We ran HSE06 on Ag2CdSiTe4 in I-42m and found that its calculated VBM–CBM gap is 1.1 eV.
We ran r2SCAN on Y5AuTe4 in I4/m, tetragonal (remark: without scattering by electrons; metallic, and in good metals electrons carry most of the heat; the lattice part leaves out scattering by electrons, so may be too high) and found that its κL along a at 300 K (BTE, r2SCAN) is 6.29 W/(m·K), its κ_lat,b (300 K, BTE, r2SCAN) is 6.29 W/(m·K), its phonon thermal conductivity along the c axis at 300 K from r2SCAN Boltzmann transport calculations is 11.37 W/(m·K), its isotropic average of the lattice thermal conductivity tensor at 300 K without isotopic disorder (phonon Boltzmann equation, r2SCAN meta-GGA) is 8.11 W/(m·K) and its largest eigenvalue of κ_lat (r2SCAN, phonon BTE, T = 300 K) is 11.37 W/(m·K).
When the (102) face of Al2PbTe in I-42d, tetragonal is calculated with r2SCAN+rVV10, the γ_surf is 0.6 J m⁻².
We ran r2SCAN+rVV10 on the (02-21) surface of In3PTe3 in R3m (remark: may be polar) and found that its γ_surf is 0.5 J m⁻².
We ran r2SCANh, of the electrons alone, at long wavelengths on alpha-trizinc divanadate and found that its optical birefringence is 0.029 and its refractive index is 2.073.
When K2PtO2 in Immm, orthorhombic is calculated with r2SCAN, the κL along a at 300 K (BTE, r2SCAN) is 31.68 W/(m·K), the κ_lat,b (300 K, BTE, r2SCAN) is 4.35 W/(m·K), the phonon thermal conductivity along the c axis at 300 K from r2SCAN Boltzmann transport calculations is 3.86 W/(m·K), the phonon mean free path at 50% cumulative lattice thermal conductivity at 300 K (BTE, r2SCAN) is 38.0 nm, the isotropic average of the lattice thermal conductivity tensor at 300 K without isotopic disorder (phonon Boltzmann equation, r2SCAN meta-GGA) is 13.40 W/(m·K) and the relative weight of four-phonon processes in the scattering of heat-conducting phonons at 300 K (r2SCAN Boltzmann transport) is 12.9 %.
When K6Co2O5 in P42/mnm, tetragonal is calculated with PBEsol+DMFT at 600 K with no U on the anions, the threshold energy hν for an absorption coefficient of 5 per μm (insulator, DMFT) is 2.6 eV, the α_DMFT(λ = 633 nm) is 2.8 per μm, the R(633 nm) from DMFT is 10 %, the paramagnetic band gap in the DMFT optical calculation is 0.5 eV and the fraction of incident solar energy absorbed by the 200 nm insulating layer in DMFT is 38 %.
We ran r2SCAN on the (101) surface of LiSc4Ge4 in Pnma and found that its γ_surf is 1.2 J m⁻².
We ran r2SCAN, harmonic on ordered Sc1.5In0.5N in P63/mmc, hexagonal (element: In, at: M) and found that its one-dimensional root-mean-square displacement of indium at 0 K from r2SCAN is 0.0396 Å and its one-dimensional root-mean-square displacement of indium at 298 K from r2SCAN is 0.088 Å.
When BaAu2S2 in I41/amd, tetragonal is calculated with r2SCAN, the e-ph coupling parameter for 0.1 doped holes per atom using the r²SCAN functional is 0.28, the r2SCAN ωln for hole doping of 0.1 per atom is 5.3 meV, the r2SCAN superconducting transition temperature from anisotropic theory with 0.1 holes per atom is 0.0 K and the r2SCAN-calculated critical temperature for superconductivity at a hole doping level of 0.1 per atom is 0.0 K.
We ran r2SCANh on Mg3SeS2 in C2/c, monoclinic and found that its calculated VBM–CBM gap is 3.6 eV.
We ran r2SCAN on ordered Sc0.5In0.5N in Pmc21, orthorhombic and found that its magnetic moment is 0.0 μB/atom.
When BaCa2O3 in P-3m1, trigonal is calculated with Boltzmann equation in r2SCAN, the coherence fraction κC/(κP + κC) at 300 K from r2SCAN BTE calculations is 7.39 %, the κL,max/κL,min (r2SCAN, 300 K) is 1.32, the r2SCAN phonon thermal conductivity κph in the direction of poorest heat conduction at 300 K is 3.29 W/(m·K), the r2SCAN average phonon linewidth-to-frequency ratio at 300 K is 3.5 % and the κl,avg (300 K, phonon BTE, r2SCAN) is 3.98 W/(m·K).
We ran Boltzmann equation in r2SCAN+rVV10 on MgBeSi2P4 in I-4 and found that its coherence fraction κC/(κP + κC) at 300 K from r2SCAN BTE calculations is 0.24 %, its lattice thermal conductivity anisotropy ratio κ_max/κ_min at 300 K (BTE, r2SCAN) is 1.01, its κ_lat along the lowest-conductivity axis (T = 300 K, BTE, r²SCAN) is 36.31 W/(m·K), its r2SCAN BTE mode-averaged phonon linewidth normalized by frequency at 300 K is 0.41 % and its κl,avg (300 K, phonon BTE, r2SCAN) is 36.47 W/(m·K).
When CeNi(BO3)2 in R-3, rhombohedral is calculated with Boltzmann equation in the hybrid HSE06 (remark: without scattering by spins), the anisotropy factor κ_lat(max)/κ_lat(min) at T = 300 K from the BTE with the HSE06 hybrid functional is 1.02, the min. principal κL (300 K, BTE, HSE06) is 5.07 W/(m·K) and the orientation-averaged phonon thermal conductivity at 300 K calculated with the HSE06 hybrid functional is 5.15 W/(m·K).
We ran HSE06 on Mg3In2Se6 in C2/m, monoclinic and found that its calculated smallest valence-to-conduction band separation at the same k-point is 1.69 eV.